Computed values

Crystal, Space group, Theory, D_calc [g/cm^3], ⟨dNN⟩ [Å], Cell length a [Å], Unit-cell edge length b [Å], c lattice constant [Å], β angle of the conventional unit cell [deg]
monoclinic ZrSi3O8, #6, PBEsol, 3.007, 1.693, 5.578, 3.634, 8.267, 90.00